| Compound | Symmetry | Functional | Remark | Formation energy [eV per atom] | experimental value |
|---|---|---|---|---|---|
| strontiofluorite (F2Sr) | - | SevenNet-l3i5 (machine-learned potential) | - | -3.99 | formation enthalpy = -1215 kJ/mol (298 K) |
| Hf4PdRh | No. 123 | r2SCAN+SOC | - | -0.58 | - |
| SrAu2Al2 | I4/mmm | MACE-MPA-0 (machine-learned potential) | - | -0.65 | - |
| InMgN2V4 | No. 187 | LDA | doubtful: it includes the strain energy of another functional's geometry | -0.93 | - |
| Ga4Se7Sr | No. 15 | MACE-MPA-0+D3(BJ) (machine-learned potential) | - | -0.82 | - |
| AgAl2CuSe4 | No. 82 | rev-vdW-DF2 | - | -0.60 | - |
| CuHfTa | No. 129 | r2SCAN | - | 0.07 | - |
| BiRbSTe | No. 160 | PBEsol | - | -0.70 | - |
| Ga3AlP2As2 | R3m | HSE06 | doubtful: it includes the strain energy of another functional's geometry | -0.52 | - |
| Ag2NiSi | P63/mmc | r2SCAN+rVV10 | - | 0.06 | - |
| As3Ga7P4 | No. 160 | WC | doubtful: it includes the strain energy of another functional's geometry | -0.35 | - |
| CsI4K2Tl | No. 10 | r2SCAN+rVV10 | - | -1.65 | - |
| In2Pd3 | No. 164 | MS1 | doubtful: it includes the strain energy of another functional's geometry | -0.40 | - |
| Be3CdSe2Te2 | No. 42 | r2SCAN+D3(BJ)-ATM | - | -0.60 | - |
| Li3Au | Fm-3m | HSE06 | doubtful: it includes the strain energy of another functional's geometry | -0.37 | - |
| Ga5HfTi2 | No. 107 | PBEsol | - | -0.40 | - |